AlTi4N3(0001) (P63/mmc) deposited on GeTe(100) (Fm-3m); r²SCAN+rVV10; shortest interatomic distance across the interface: 2.64 angstrom; potential step due to the interface dipole: 0.181 eV
NiSb(10-10) (P63/mmc) deposited on AlSb(110) (F-43m); r²SCAN+rVV10; shortest interatomic distance across the interface: 2.53 angstrom; potential step due to the interface dipole: 0.252 eV
CuMnAs(001) (P4/nmm) deposited on CuInTe2(001) (I-42d); r²SCAN+rVV10; shortest interatomic distance across the interface: 2.54 angstrom; potential step due to the interface dipole: -1.16 eV
NiAs(10-11) (P63/mmc) deposited on NaScO2(0001) (R-3m); r²SCAN+rVV10; shortest interatomic distance across the interface: 1.86 angstrom; potential step due to the interface dipole: 3.90 eV
I4/mcm Hf2Si(101) on F-43m AlAs(110); r²SCAN+rVV10; shortest interatomic distance across the interface: 2.50 angstrom; potential step due to the interface dipole: -1.24 eV
Ho(0001) (P63/mmc) deposited on Ba3V2O8(0001) (R-3m); r²SCAN+rVV10; shortest interatomic distance across the interface: 2.19 angstrom; potential step due to the interface dipole: 2.63 eV
Fm-3m Cu(100) on P4/nmm BiOF(001); r²SCAN+rVV10; shortest interatomic distance across the interface: 2.23 angstrom; potential step due to the interface dipole: 0.750 eV
P-3m1 MgAl2C2(0001) on Fd-3m Si(111); r²SCAN+rVV10; shortest interatomic distance across the interface: 1.91 angstrom
PdCu3(111) (Pm-3m) deposited on BeO(10-10) (P63mc); r²SCAN+rVV10; shortest interatomic distance across the interface: 2.08 angstrom; potential step due to the interface dipole: 0.778 eV
ScTe(10-10) (P63/mmc) deposited on CaZn2P2(0001) (P-3m1); r²SCAN+rVV10; shortest interatomic distance across the interface: 2.70 angstrom; potential step due to the interface dipole: -0.233 eV
R-3m As(0001) on C2/m Ni3Sn4(100), fit 2; r²SCAN+rVV10; shortest interatomic distance across the interface: 2.30 angstrom
TaB2(0001) (P6/mmm) deposited on CaSO4(001) (Cmcm); r²SCAN+rVV10; shortest interatomic distance across the interface: 2.20 angstrom; potential step due to the interface dipole: 1.08 eV
Ru4Si3(010) (Pnma) deposited on CaPtF6(01-12) (R-3); r²SCAN+rVV10; shortest interatomic distance across the interface: 2.02 angstrom; potential step due to the interface dipole: -0.477 eV
K(110) (Im-3m) deposited on HfSiO4(100) (I41/amd); r²SCAN+rVV10; shortest interatomic distance across the interface: 2.55 angstrom; potential step due to the interface dipole: -1.11 eV
Pm-3m YB6(111) on R-3m Al4C3(0001); r²SCAN+rVV10; shortest interatomic distance across the interface: 1.70 angstrom; potential step due to the interface dipole: 1.06 eV
Zr(10-11) (P63/mmc) deposited on NaRhO2(10-14) (R-3m), fit 3; r²SCAN+rVV10; shortest interatomic distance across the interface: 2.08 angstrom; potential step due to the interface dipole: 1.14 eV